Computed values

With ωB97M-V/SMD//B3LYP-D4, we obtain for the aqueous cleavage of the Si-O bond of Si(OSi(OH)3)(OH)2-OSi(OH)3 (a cluster model of SiO2) by HF (3 further explicit waters, etchant at 1 mol/L, associative path) (remark: this method missed its lab check) a Gibbs free energy of the reactant complex relative to the separated reactants at 25 °C of 8.1 kJ/mol, a free energy of the Si–F bond-forming transition state TS1 relative to the isolated reactants at 25 °C of 49.5 kJ/mol, a relative free energy ΔG of the adduct IM1 at 25 °C (separated reactants taken as zero) of 33.5 kJ/mol, a TS2 free energy referenced to the free reactants (H-transfer step, T = 25 °C) of 34.4 kJ/mol, a G(INT2, adduct) − G(separated reactants) at 25 °C of 30.9 kJ/mol and a ΔG(TS3, Si–O cleavage) vs. separated reactants at 25 °C of 31.2 kJ/mol. Calculations on an O atom (bonded to 1 In, 1 Ga and 1 Zn; 2.58 Å from the defect) at an O vacancy (charge 0; the missing O was bonded to 2 Ga and 1 Zn; nearest metals Ga at 1.3 Å, Ga at 1.3 Å, Zn at 3.0 Å, Zn at 3.0 Å and Zn at 3.5 Å) in non-crystalline In–Ga–Zn oxide with [In]:[Ga]:[Zn] = 1:3:6 with DFT (r2SCAN) (remark: not checked against measurements; a learned potential made the glass; includes a lasting rearrangement of the glass; with the core hole its sign may differ) yield an O 1s binding energy shift without final-state effects, relative to the O average in the defect-free film of -0.36 eV and an initial-state O 1s core-level binding energy shift relative to the same atom in the defect-free structure of -0.17 eV. With HISS, we obtain for interstitial H in amorphous In-Ga oxide (In:Ga = 2:1) (180-atom sample no. 2) (remark: a learned potential made the glass; the activation energy is too high, to judge by measurements) a long-range diffusion barrier relative to the most stable site, q = +1 of 1.35 eV. Calculations on an isolated neutral Ga–Rh atom pair (lowest electronic state found, relative to the separate atoms) with scalar-relativistic LDA (remark: not checked against measurements) yield an interaction energy at a separation of 0.7 Å of 619.0 eV, an interaction energy at a separation of 0.8 Å of 370.9 eV, an interaction energy at a separation of 0.9 Å of 230.0 eV, an interaction energy at a separation of 1 Å of 143.8 eV, an interaction energy at a separation of 1.1 Å of 89.52 eV and an interaction energy at a separation of 1.2 Å of 54.73 eV. Calculations on the third transition state in the aqueous cleavage of the Si-N bond of Si(OH)3-NHSi(CH3)3 (a cluster model of SiCN) by OH⁻ (3 further explicit waters, etchant at 1 mol/L, associative path; at this point: Si-N breaks and H transfer) with ωB97M-V/SMD//B3LYP-D4 yield a WBI(Si–N_leaving) of 0.19, a central Si atomic charge (IAO) of 1.88 e and a q$_{IAO}$(leaving N) of -0.96 e. Calculations on gaseous AlMe(nPr) (name: methyl(propyl)aluminium) with ωB97M-V//ωB97X-D3(BJ) yield a root-mean-square radius of the excess electron's orbital at the optimized anion geometry of 2.2 Å. Calculations on Tl on Si's site in diamond cubic Si (Fd-3m) (charge -1, no free-carrier scattering, 1e20 defects/cm³) with HSE06 (partly with r2SCAN force constants) + T-matrix and Boltzmann transport (remark: the same calculation in r2SCAN missed its lab check on dopants that give free carriers) yield a 200 K lattice thermal conductivity of 78.1 W/m·K, a 400 K lattice thermal conductivity of 50.5 W/m·K and a 600 K lattice thermal conductivity of 37.8 W/m·K. With DFT (r2SCAN), we obtain for a Zn atom (bonded to 4 O; 3.80 Å from the defect) at an O vacancy holding two H (charge +2; as one H on metal and a hydroxyl; the missing O was bonded to 1 In, 2 Ga and 1 Zn; nearest metals Ga at 1.7 Å, Ga at 2.2 Å, In at 2.4 Å, Zn at 2.5 Å and Zn at 3.6 Å) in non-crystalline In–Ga–Zn oxide with [In]:[Ga]:[Zn] = 1:2:1 (remark: such values missed their lab check; a learned potential made the glass; the sign means little, as η is near 1) a nuclear quadrupole coupling constant C_Q of ⁶⁷Zn of 16.5 MHz and a quadrupole asymmetry parameter η of 0.90. Calculations on an O atom (in CO; bonded to C; one of 2 alike) of reacted Cr(CO)6 (split into C4CrO4 (on Ru) and 2 × CO (on Ru)) on bare Ru(0001) (coverage 0.99 per nm²) with PBEsol ΔSCF on r2SCAN+rVV10 geometries (remark: not checked against measurements; other products may be lower) yield an O 1s binding energy plus the adsorbate-free surface's work function minus the 1s binding energy of O bonded to C in gaseous Cr(CO)$_6$ of -4.35 eV. With HISS, we obtain for a Si-for-Zr substitution in monoclinic zirconium dioxide (net spin 1 μB at charge +1 and 0 μB at charge 0, in a metastable form at charge 0) (remark: it has rearranged away from the named sites; such values missed their lab check) a vertical emission energy for radiative electron capture at charge state +1 of 2.86 eV and a vertical absorption energy for exciting an electron from the defect at charge 0 to the conduction band of 6.06 eV. Calculations on an O atom (bonded to 4 Zn; 3.12 Å from the defect) at interstitial H (charge +1; as a hydroxyl; nearest metals Zn at 2.6 Å, Zn at 2.6 Å, In at 2.6 Å, Zn at 2.8 Å and Zn at 2.8 Å) in non-crystalline In–Ga–Zn oxide with [In]:[Ga]:[Zn] = 5:1:6 with LAK on r2SCAN geometries (remark: such values missed their lab check; a learned potential made the glass; includes a lasting rearrangement of the glass) yield a ¹⁷O QCC (C_Q) of -3.67 MHz. Calculations on the reactant complex (RC) for TaCl$_5$ + (CH$_3$)$_3$CNH$_2$ → Ta((CH$_3$)$_3$CNH)Cl$_4$ + HCl (protolysis, gas phase) (singlet) with PBE0-D3(BJ)//ωB97X-D3(BJ) (remark: not checked against measurements) yield a relative enthalpy at 298 K (vs. separated reactants) of -123.0 kJ/mol. Calculations on Y,Gd-codoped polar orthorhombic (Pca2_1) HfO$_2$ with Y on 3.12% and Gd on 3.12% of the cation sites and compensating vacancies on 1.56% of the O sites (stress-free, one quasi-random Hf30YGdO63 cell, uniform polarization reversal with oxygen crossing the cation planes, through Pbcm) with r2SCAN+rVV10 (remark: 4f levels left out) yield a volume per cation site at the transition state of 32.80 Å³ and a calculated energy band gap (at the transition state) of 3.8 eV. With DFT (r2SCAN), we obtain for an O atom (bonded to 3 In; 3.85 Å from the defect) at interstitial H (charge -1; as H on metal; nearest metals Zn at 1.7 Å, In at 1.8 Å, Zn at 3.0 Å, In at 3.2 Å and In at 3.3 Å) in amorphous InZnO_x (In/Zn = 2/1) (remark: not checked against measurements; a learned potential made the glass; usually not the lowest form at this charge; without the cell's charged background, about 0.2 eV higher per unit of positive charge; with the core hole its sign may differ) an O 1s binding energy shift without final-state effects, relative to the O average in the defect-free film of -0.43 eV and an initial-state O 1s core-level binding energy shift relative to the same atom in the defect-free structure of 0.04 eV. With ωB97M-V//ωB97X-D3(BJ), we obtain for the gas-phase dissociation HNO3⁻ (much stretched) → HONO⁻ + O (parent molecule: nitric acid) (remark: not checked against measurements) a dissociation energy D_0 of 3.60 eV. With RPBE//rev-vdW-DF2, we obtain for the step with initial state SiC* and final state C* + Si* on Mo (110) (remark: not checked against measurements) a ΔE$_{rxn}$ (species adsorbed separately) of -0.24 eV.